DFT results

At the AM05 level, RbBrF (space group I4/mmm, #139) shows a mean atomic volume of 27.3 A^3/atom.
According to PBEsol, potassium lanthanum titanium oxide (KLaTi2O6) (space group C2/m, #12) (+1% uniaxial strain parallel to [010]) has a calculated smallest valence-to-conduction band gap at the same k-point of 3.510 eV.